First-principles data

With r²SCAN, we obtain for SrFeN2 (Cmce, No. 64) an a-axis lattice constant of 5.519 angstrom, a lattice parameter b of 10.97 angstrom, a c-axis lattice parameter of 7.355 angstrom, a crystallographic density D_x of 5.114 g/cm^3, a nearest-neighbor distance averaged over all atoms of 1.953 angstrom and an avg. distance from Fe to its 4 NNs of 1.788 angstrom.

Calculations on La2Rh4Ga3Al (C222, No. 21) with r2SCAN+D3(BJ)-ATM yield an electronic density of states near the Fermi level (within about 0.4 eV) of 0.519 states/eV per atom.

With HISS, we obtain for the (010) surface of PtSn2 (P21/c) (13.1 Å film) (remark: doubtful: it includes the strain energy of another functional's geometry) an E_surf of 0.87 J m⁻².

With HISS+SOC, we obtain for Si2CN4 (Aea2, No. 41) a calculated largest eigenvalue gap in the neighborhood of the Fermi level of 6.468 eV and a calculated energy gap between occupied and unoccupied states of 6.468 eV.